DFT results

With rev-vdW-DF2, we obtain for Rh(EtCp)(cod) adsorbed on Rh(211) precovered with 7.9 NH per nm² (1.78 nm² cell, cod: 1,5-cyclooctadiene) a net charge of the adsorbed species by Bader analysis of -0.05 e, an adsorption-induced work function change of -0.01 eV and a highest harmonic vibrational frequency of the adsorbate of 3146 1/cm.